Simulation summary

Sr2Cu3O4Br2 (I4/mmm) | r2SCAN (remark: may be too low, without LO-TO splitting) | highest phonon frequency 601 cm-1
Ag2SiSe3 (Cmc21, no. 36) | HSE06 + SOC | undoped Seebeck coefficient (900 K) -532 μV/K
BaNd2PdO5 (P4/mbm, no. 127), absolute temperature 600 K | r2SCAN | lattice thermal conductivity within one 100 nm grain (a) 1.6 W/(m K) | lattice thermal conductivity within one 100 nm grain (b) 1.6 W/(m K) | lattice thermal conductivity within one 100 nm grain (c) 1.7 W/(m K)
Sr2BiVO6 (Cmc21, no. 36) | r2SCAN (remark: signs depend on the cell's orientation) | ions' part of the Pockels coefficient (r13) 1.66 pm/V | ions' part of the Pockels coefficient (r23) 0.91 pm/V | ions' part of the Pockels coefficient (r42) 0.74 pm/V | ions' part of the Pockels coefficient (r51) 0.36 pm/V | ions' part of the Pockels coefficient (r33) 0.32 pm/V
wurtzstannite Cu2CdGeS4 | r2SCAN (remark: signs depend on the cell's orientation) | piezoelectric strain coefficient (d15) -5.5 pC/N | piezoelectric strain coefficient (d24) -4.0 pC/N | piezoelectric strain coefficient (d31) -1.7 pC/N | piezoelectric strain coefficient (d32) -2.3 pC/N | piezoelectric strain coefficient (d33) 3.4 pC/N
Sr2CuGaO3S (P4/nmm), electrons | r2SCAN + SOC | Seebeck coefficient at 900 K (doping 1e+18 per cm³) -488 μV/K | Seebeck coefficient at 900 K (doping 1e+19 per cm³) -294 μV/K | Seebeck coefficient at 900 K (doping 1e+20 per cm³) -120 μV/K
Al5C3N (P63/mmc), at 600 K | r2SCAN | lattice thermal conductivity 8.1 W/(m K) | isotopically pure lattice thermal conductivity 8.1 W/(m K) | lattice thermal conductivity in 100 nm grains 6.7 W/(m K) | lattice thermal diffusivity 2.4 mm²/s | isochoric heat capacity 3.30 MJ/(m³ K) | heat capacity weighted anharmonic linewidth percent of frequency 3.9
HfHCl3 (Ima2, no. 46) | r2SCAN+rVV10 | calculated non-polar reference's band gap 3.75 eV
AgAuAl2O4 (P-6m2), holes | r2SCAN + SOC (remark: The undoped crystal's own electrons and holes change the coefficient by 10 μV/K or more up to 10¹⁸ per cm³ at 600 K and up to 10¹⁹ at 900 K, and the second set's often at heavier doping and lower temperature too. Those values hang on the gap, and on giving electrons and holes the same relaxation time. r2SCAN usually makes a gap too narrow. HSE06 gives these bands a gap of 1.36 eV) | Seebeck coefficient at 600 K (doping 1e+18 per cm³) 580 μV/K | Seebeck coefficient at 600 K (doping 1e+19 per cm³) 515 μV/K | Seebeck coefficient at 600 K (doping 1e+20 per cm³) 320 μV/K | Seebeck coefficient at 600 K (doping 1e+21 per cm³) 140 μV/K
Ag2As3 (C2/m), electrons | HSE06 + SOC | highest power factor over relaxation time (with a coefficient of at least 100 microvolt per K, 300 K) 11 ×10¹⁰ W/(m K² s)
CaZnSn (P63/mmc, no. 194), holes | HSE06 + SOC | Seebeck coefficient at 900 K (doping 1e+18 per cm³) -62 μV/K | Seebeck coefficient at 900 K (doping 1e+19 per cm³) -61 μV/K | Seebeck coefficient at 900 K (doping 1e+20 per cm³) -39 μV/K | Seebeck coefficient at 900 K (doping 1e+21 per cm³) 63 μV/K
BaZn(SeO4)2 (R-3, no. 148), holes | HSE06 + SOC | Seebeck coefficient at 300 K (doping 1e+18 per cm³) 756 μV/K | Seebeck coefficient at 300 K (doping 1e+19 per cm³) 558 μV/K | Seebeck coefficient at 300 K (doping 1e+20 per cm³) 366 μV/K | Seebeck coefficient at 300 K (doping 1e+21 per cm³) 194 μV/K